crystal, case, theory, mean electron effective mass [electron masses]
vacancy-ordered double perovskite cesium hexachloroplatinate, +0.5% axial strain in the [111] direction, PBEsol, 0.83